First-principles data

We ran PET-MAD (a learned potential) on the Ru (213̄0) GB with V_Ru (loose site) + V_Ru (tight site) and found that its segregation energy normalized by the number of defects is -0.869 eV, its interfacial energy of the grain boundary is 2.96 J/m² and its excess volume is 0.684 Å.
When P for Ge in plane 3 (site 4, with 3 Ge and 1 Si as neighbours) at a contact of amorphous Ti0.50(Si,Ge)0.50 on Si0.5Ge0.5, sample 4 is calculated with HSE06 (VASP, unrelaxed), the segregation energy relative to the bulk is -0.434 eV and the shift in the Schottky barrier for electrons is -0.459 eV.
When sample 4 of the contact of amorphous Ni₀.₅₀Si₀.₅₀ on silicon with Si replaced by Al at plane 2, site 3 (4 Si neighbours) is calculated with a tunnelling model on HSE06+SOC, the log₁₀ of the contact resistance-area product in Ω·cm² is -9.29.
When the selenium atom replacing silicon at film site 2, with 4 titanium and 2 silicon neighbours, in wide sample 3 of an amorphous Ti₀.₅₀Si₀.₅₀ contact to silicon is calculated with r2SCAN, the dopant-induced volume change is 4.78 Å³, the residual energy after dopant removal is 0.00013 eV and the unrecovered volume change after removing the dopant (magnitude) is 0.59 Å³.